Simulation summary

Q: What does r2SCAN+rVV10//rev-vdW-DF2 give for an adlayer of SiH3 on Si-terminated NbSi2(10-12) (1.53 nm² cell) (remark: not checked against measurements; at best metastable in rev-vdW-DF2)?
A: The mean formation energy per adsorbate (9.8 per nm², against SiH4(g) and H2(g)) is -0.12 eV.

Q: What does rev-vdW-DF2 give for an adlayer of atomic N on Sc/Si-terminated ScSi(010) (axes c < a < b) (1.16 nm² cell) (remark: not checked against measurements; lies above a mixture of thinner and denser layers in rev-vdW-DF2)?
A: The mean formation energy per adsorbate (3.4 per nm², against N2(g)) is -1.17 eV and the mean formation energy per adsorbate (5.2 per nm², against N2(g)) is -1.15 eV.

Q: What does rev-vdW-DF2 give for an adlayer of EtCp on Ir(111) (1.03 nm² cell) (remark: not checked against measurements; a forced packing, past saturation)?
A: The mean formation energy per adsorbate (3.9 per nm², against CH4(g) and H2(g)) is 5.96 eV.

Task: estimate the optB88-vdW//rev-vdW-DF2 result for an adlayer of (CH3)3CN on Mo(321) (1.67 nm² cell) (remark: not checked against measurements).
Answer: mean formation energy per adsorbate (0.6 per nm², against CH4(g), NH3(g) and H2(g)) 0.75 eV, mean formation energy per adsorbate (1.2 per nm², against CH4(g), NH3(g) and H2(g)) 0.73 eV, mean formation energy per adsorbate (1.8 per nm², against CH4(g), NH3(g) and H2(g)) 0.73 eV, mean formation energy per adsorbate (2.4 per nm², against CH4(g), NH3(g) and H2(g)) 0.73 eV, mean formation energy per adsorbate (3.0 per nm², against CH4(g), NH3(g) and H2(g)) 0.81 eV and mean formation energy per adsorbate (3.6 per nm², against CH4(g), NH3(g) and H2(g)) 0.89 eV

Q: What does optB88-vdW//rev-vdW-DF2 give for an adlayer of CHC on Si-terminated Mo3Si(110) (1.35 nm² cell) (remark: not checked against measurements; the surface itself rearranges)?
A: The mean formation energy per adsorbate (7.4 per nm², against CH4(g) and H2(g)) is 2.95 eV, the mean formation energy per adsorbate (8.1 per nm², against CH4(g) and H2(g)) is 3.06 eV, the mean formation energy per adsorbate (8.9 per nm², against CH4(g) and H2(g)) is 3.18 eV and the mean formation energy per adsorbate (11.8 per nm², against CH4(g) and H2(g)) is 3.41 eV.

Q: What does optB88-vdW//rev-vdW-DF2 give for CH(ads) on Ru(10-11) (slab cell with a surface area of 0.93 nm²)?
A: The mean formation energy per adsorbate (1.1 per nm², against CH4(g) and H2(g)) is 0.05 eV, the mean formation energy per adsorbate (4.3 per nm², against CH4(g) and H2(g)) is 0.17 eV, the mean formation energy per adsorbate (7.6 per nm², against CH4(g) and H2(g)) is 0.40 eV, the mean formation energy per adsorbate (9.7 per nm², against CH4(g) and H2(g)) is 0.49 eV, the mean formation energy per adsorbate (11.9 per nm², against CH4(g) and H2(g)) is 0.63 eV and the mean formation energy per adsorbate (15.1 per nm², against CH4(g) and H2(g)) is 0.87 eV.

Q: What does optB88-vdW//rev-vdW-DF2 give for an adlayer of CH on Ni/Si-terminated NiSi(010) (axes b < a < c) (1.16 nm² cell) (remark: not checked against measurements; the surface itself rearranges; lies above a mixture of thinner and denser layers in rev-vdW-DF2)?
A: The mean formation energy per adsorbate (11.3 per nm², against CH4(g) and H2(g)) is 1.62 eV.

Q: What does optB88-vdW//rev-vdW-DF2 give for an adlayer of atomic Si on Ni-terminated δ-Ni2Si(100) (axes b < a < c) (slab cell with a surface area of 1.05 nm²) (remark: not checked against measurements)?
A: The mean formation energy per adsorbate (1.0 per nm², against SiH4(g) and H2(g)) is -0.53 eV, the mean formation energy per adsorbate (3.8 per nm², against SiH4(g) and H2(g)) is -0.51 eV, the mean formation energy per adsorbate (7.6 per nm², against SiH4(g) and H2(g)) is -0.50 eV, the mean formation energy per adsorbate (9.6 per nm², against SiH4(g) and H2(g)) is -0.44 eV, the mean formation energy per adsorbate (11.5 per nm², against SiH4(g) and H2(g)) is -0.42 eV and the mean formation energy per adsorbate (13.4 per nm², against SiH4(g) and H2(g)) is -0.40 eV.